Computed values

C₆H₈Cl₆Cu₂N₄ (P-1) by r2SCAN+D3(BJ) (remark: not the ground state) → maximum distance from Cl to its first-shell neighbors 2.640 Å